Simulation summary

r2SCAN gives Cu3SbF12 [Im-3m] a DOS(EF) of 0.37 per eV per atom. r2SCAN predicts that Sm2Pt3Ge5 [Ibam] has a mean atoms-in-molecules (AIM) charge on Sm of 1.64 e, a mean atoms-in-molecules (AIM) charge on Pt of -1.19 e and a mean atoms-in-molecules (AIM) charge on Ge of 0.06 e. r2SCAN+rVV10 gives Fr3BiO4 [P-1] a mean atoms-in-molecules (AIM) charge on Fr of 0.85 e, a mean atoms-in-molecules (AIM) charge on Bi of 2.35 e and a mean atoms-in-molecules (AIM) charge on O of -1.22 e. r2SCAN+rVV10 gives Na2CePuSe4 [P2/m] a closest Pu–Se contact distance of 2.93 Å, a closest Ce–Se contact distance of 2.97 Å and a closest Na–Se contact distance of 3.02 Å. r2SCAN predicts that Ni2RhZn [I4/mmm] has an average interband contribution to Im(ε) in the 800–2500 nm range of 45. r2SCAN predicts that Ru2GaAl [P4/mmm] has an imaginary part of the interband dielectric function at 0.5 eV of 54, an imaginary part of the interband dielectric function at 0.75 eV of 12, an imaginary part of the interband dielectric function at 1 eV of 5.1, an imaginary part of the interband dielectric function at 1.25 eV of 2.8, an imaginary part of the interband dielectric function at 1.5 eV of 1.8 and an imaginary part of the interband dielectric function at 2 eV of 2.9. r2SCAN+rVV10 gives Rb2LaCeTe4 [P2/m] an avg. Bader vol. (Rb) of 30.2 Å^3, an avg. Bader vol. (La) of 23.9 Å^3, an avg. Bader vol. (Ce) of 23.3 Å^3 and an avg. Bader vol. (Te) of 53.3 Å^3. r2SCAN gives BaSr2In3 [P4/mmm] a bare intraband plasma frequency ħω_p of 4.80 eV, a minimum Drude plasma frequency over polarization directions of 4.34 eV, a ħω of the lowest plasmon of 9.67 eV, a localised surface plasmon Q factor (−ε1/ε2) for 633 nm light of 0.51, a solar-weighted absorptance of an optically thick sample of 35 % and a light transmittance τv of a 10 nm layer of 33 %. r2SCAN+U gives Li8Mn4O11 [P1] an atomic volume of 8.8 A^3/atom. r2SCAN predicts that Sr6ScGa(BO3)6 [R-3] has a band-gap shift per unit pressure of 31.2 meV/GPa, a calculated change in band gap per unit volumetric strain of -2.98 eV, a calculated slope of the minimum direct gap vs. ln(V/V0) of -2.98 eV and a hydrostatic bulk modulus of 95.4 GPa. r2SCAN+rVV10 gives BaGeP [Pmma] an optical dielectric constant (real part, 633 nm) of 5.5 and an imaginary relative permittivity (2nk) at 633 nm of 7.5. r2SCAN gives Sn3GeO5 [P21] a B/G ratio of 1.37, a longitudinal sound velocity of 3.60 km s⁻¹, a transverse sound velocity of 2.19 km s⁻¹, a Debye-averaged speed of sound of 2.41 km s⁻¹, a TD of 282 K and a theoretical minimum κL of 0.68 W m-1 K-1.